TASK on r2SCAN+rVV10 geometries gives tetragonal (P4mm) PbTiO₃(001) sandwiched between short-circuited Pt(001) electrodes (17 cation planes thick, ending in TiO2, fcc Pt strained to fit the film, abrupt single-domain model) (remark: not checked against measurements) an out-of-plane E-field in the film (negative if depolarizing) of -1.7 MV/cm.
RPBE on r2SCAN+rVV10 geometries predicts that a hexagonal wurtzite AlN(0001) slab between the Ti-terminated (111) surfaces of two TiN electrodes shorted together (10 cation planes thick, rock-salt TiN strained to fit the film, abrupt single-domain model) (remark: not checked against measurements; sensitive to spin) has an out-of-plane E-field in the film (negative if depolarizing) of 1.6 MV/cm.
r2SCAN+rVV10 predicts that the Rh(111)/w-GaN(0001)/Rh(111) capacitor in short circuit (8 cation planes thick, fcc Rh strained to fit the film, abrupt single-domain model) (remark: not checked against measurements) has an out-of-plane E-field in the film (negative if depolarizing) of 0.9 MV/cm.
PBEsol on r2SCAN+rVV10 geometries predicts that tetragonal (P4mm) BaTiO₃(001) sandwiched between short-circuited Pt(001) electrodes (17 cation planes thick, ending in TiO2, at -3% biaxial strain, fcc Pt strained to fit the film, abrupt single-domain model) (remark: not checked against measurements; a band edge is near the Fermi level in r2SCAN+rVV10, so carriers may spill into the film) has an out-of-plane E-field in the film (negative if depolarizing) of -1.8 MV/cm.
RPBE on r2SCAN+rVV10 geometries gives a polar Pca2_1 Hf₀.₅Zr₀.₅O₂(111) slab between the (0001) faces of two ruthenium electrodes shorted together (6 cation planes thick, ordered alloy, hcp Ru strained to fit the film, abrupt single-domain model, polarization counted from cubic fluorite, with Y in place of all the outermost cations and 1/2 O removed for each outermost cation at its top interface, polarized toward the top interface) (remark: not checked against measurements) an out-of-plane E-field in the film (negative if depolarizing) of 1.9 MV/cm.
LDA on r2SCAN+rVV10 geometries predicts that a shorted capacitor of polar (Pca21) Hf0.5Zr0.5O2 (001) between W(110) electrodes (8 cation planes thick, ordered alloy, bcc W strained to fit the film, abrupt single-domain model, polarization counted from cubic fluorite, with W in place of all the outermost cations and 1 O added for each outermost cation at its top interface, polarized away from the top interface) (remark: not checked against measurements; the film became distorted at an interface) has an out-of-plane E-field in the film (negative if depolarizing) of -1.6 MV/cm.
TASK on r2SCAN+rVV10 geometries predicts that the Pt(111)/w-Al₀.₆₇Sc₀.₃₃N(0001)/Pt(111) capacitor in short circuit (8 cation planes thick, ordered alloy with zigzag chains of the rarer cation, at -1% biaxial strain, fcc Pt strained to fit the film, abrupt single-domain model) (remark: not checked against measurements) has an out-of-plane E-field in the film (negative if depolarizing) of 2.1 MV/cm.
PBEsol on r2SCAN+rVV10 geometries predicts that a shorted capacitor of wurtzite ZnO (0001) between Si-ended NiSi2(111) electrodes (8 cation planes thick, fluorite-type NiSi2 strained to fit the film, abrupt single-domain model) (remark: not checked against measurements; carriers spilled into the film in r2SCAN+rVV10, so barriers and fields reflect a pinned band edge, not the interface) has an out-of-plane E-field in the film (negative if depolarizing) of 2.7 MV/cm.
LDA on r2SCAN+rVV10 geometries gives a shorted metal-ferroelectric-metal structure of Pca2_1 ZrO₂(001) with B-terminated ZrB₂(0001) as top and bottom electrodes (8 cation planes thick, AlB2-type ZrB2 strained to fit the film, abrupt single-domain model, polarization counted from cubic fluorite) (remark: not checked against measurements) an out-of-plane E-field in the film (negative if depolarizing) of 0.6 MV/cm.
PBEsol on r2SCAN+rVV10 geometries gives a hexagonal wurtzite GaN(0001) slab between the Si-terminated (111) surfaces of two NiSi₂ electrodes shorted together (8 cation planes thick, fluorite-type NiSi2 strained to fit the film, abrupt single-domain model) (remark: not checked against measurements; carriers spilled into the film in r2SCAN+rVV10, so barriers and fields reflect a pinned band edge, not the interface) an out-of-plane E-field in the film (negative if depolarizing) of 5.4 MV/cm.
LDA on r2SCAN+rVV10 geometries predicts that a shorted capacitor of wurtzite AlN (0001) between Mo(110) electrodes (8 cation planes thick, bcc Mo strained to fit the film, abrupt single-domain model) (remark: not checked against measurements) has an out-of-plane E-field in the film (negative if depolarizing) of 3.3 MV/cm.
PBEsol on r2SCAN+rVV10 geometries gives a shorted capacitor of monoclinic (P21/c) ZrO2 (001) between Ti-ended TiN(111) electrodes (8 cation planes thick, clamped to the polar phase's lattice, twofold axis a along the polar phase's long axis, rock-salt TiN strained to fit the film, abrupt single-domain model) (remark: not checked against measurements) a magnitude of the normal component of the electric field within the film of 0.0 MV/cm.